Calculated properties

the reaction MoO(OH)Cl2* → MoO2Cl2* + H* on Mo(110) / optB88-vdW//rev-vdW-DF2 (remark: the same calculation in rev-vdW-DF2 missed its lab check) / transition-state energy relative to the adsorbed reactant 0.58 eV
bond scission of adsorbed CHC that gives C2* and H* on ruthenium (0001) / r2SCAN+rVV10//rev-vdW-DF2 (remark: the same calculation in rev-vdW-DF2 missed its lab check) / transition-state energy relative to the adsorbed reactant 1.31 eV
polar orthorhombic (Pca21) HfO2 with In on 12.5% of the cation sites and compensating vacancies on 3.12% of the O sites, stress-free, one quasi-random Hf28In4O62 cell, uniform polarization reversal through the tetragonal structure / DFT-PBEsol (remark: the same calculation in r2SCAN+rVV10 missed its lab check; the tetragonal structure is no minimum here, so the path may pass by others; real films switch at far lower fields) / intrinsic coercive field from the maximum slope of the switching path, forward 14.0 MV/cm / intrinsic Ec from the steepest slope of the path (backward) 7.6 MV/cm
Sb-substituted 4H-SiC (P63mc, 2.78% of C atoms replaced, dopant density 1.3×10²¹ cm⁻³), periodic array of neutral dopants, site beside 4 Si (hexagonal), at the undoped r2SCAN lattice, site symmetry 3m, no spin-orbit coupling / DFT (r2SCAN) (remark: not checked against measurements; another form is close in energy, and other methods may prefer it; the valence band edge is ill-defined) / calculated mean energy of the Sb p level in the gap (above the valence band edge) 0.11 eV / calculated bottom of the Sb p level in the gap (above the valence band edge) -0.55 eV / calculated top of the Sb p level in the gap (above the valence band edge) 0.64 eV / in-gap Sb p-level filling 100 % / share on Sb of the Sb p level in the gap 31 %
Al(N(CH3)2)3F* → Al(N(CH3)2)3* + F* on the Al-terminated Al3Ta(110) surface / r2SCAN+rVV10//rev-vdW-DF2 (remark: the same calculation in rev-vdW-DF2 missed its lab check) / transition-state energy relative to the adsorbed reactant 0.57 eV
gaseous ReI3, name: rhenium triiodide / ωB97M-V//ωB97X-D3(BJ) (remark: not checked against measurements) / vertical ionization potential 8.16 eV / adiabatic ionisation potential (AIP) 7.84 eV / AEA 3.05 eV
ZrHfO4 [Pc, No. 7], point defect Co_Hf, net spin 5 μB at charge 0 and 4 μB at charge -1 / DD-r2SCAN (remark: the same atoms are lower as another defect; such values missed their lab check) / emission FWHM at 0 K for electron capture in charge state 0 0.53 eV
peracetic acid (PAA) oxidation of the Si–Si bond of the Si model cluster SiH(OH)2–SiH3 in aqueous solution, 3 further explicit waters, etchant at 1 mol/L, multistep oxidation / ωB97M-V/C-PCM//B3LYP-D4 (remark: this method missed its lab check) / Gibbs free energy of the reactant complex relative to the separated reactants at 25 °C 20.7 kJ/mol / ΔG(separated reactants → intermediate adduct) at 25 °C 80.5 kJ/mol / ΔG‡ of TS2 for Si–O formation with Si–Si cleavage, O–O cleavage and H transfer at 25 °C, measured from the separated reactants 76.7 kJ/mol / Gibbs free energy of the product complex relative to the separated reactants at 25 °C -540.2 kJ/mol
substitutional H_O in the Ti3AlC(001)-electrode/a-HfO2/Ti3AlC(001)-electrode stack, 1.8 Å from the electrode's outer plane at interface 1, at a site bonded to 1 Al + 2 Hf, 7.2×10¹³ per cm² / DFT (r2SCAN) (remark: one site in one model; not checked against measurements) / formation energy with the electron reservoir at the electrode Fermi level and H2 and O2 molecules as the atomic reservoirs 5.36 eV
bare (111) face of platinum, reaction BuSH → SBu* + H* (by S-H scission; BuSH = butanethiol), 1.07 nm² cell, gas at 10 Pa / transition-state theory on rev-vdW-DF2//r2SCAN+rVV10 (remark: this method missed its lab check on sticking probabilities; its electronic state is in doubt) / Arrhenius activation energy referenced to the adsorbed state at 250 °C 0.09 eV / log10 of the rate constant from the adsorbed state in s⁻¹ at 250 °C 11.8 / log10(k_−1/s⁻¹) for the reverse step at 250 °C 6.2 / log10 of the reactive sticking coefficient at 250 °C 0.0
bare (0001) face of cobalt, reaction MoO2Cl2 → MoOCl2* + O* at a full inhibitor layer of aniline (bound by aniline → C6H6N* + ½ H2; 2.0 per nm²), less one molecule per cell,, 1.47 nm² cell / rev-vdW-DF2//r2SCAN+rVV10 (remark: not checked against measurements; the inhibitors move aside, over an unknown barrier) / energy change of reaction from isolated reactants to adsorbed products -1.95 eV
B1 MgO, Vac_O-Vac_Mg complex, charge -1, spin 1/2, about C4v symmetry, nucleus: Mg with 5 O at 2.02 to 2.14 Å, 3.12 Å from the atom with the most spin, mean of 4 alike / hybrid DFT (HSE06) / magnesium-25 quadrupole coupling constant eQV_zz/h 7.71 MHz / quadrupole asymmetry parameter 0.41 / spin density integrated over the atom's Voronoi cell 0.141 electrons / s-orbital spin population in the atom's PAW sphere 0.006 electrons / p-projected spin magnetization within the atom's PAW sphere 0.008 electrons / atomic d spin population ρd (PAW sphere) 0.003 electrons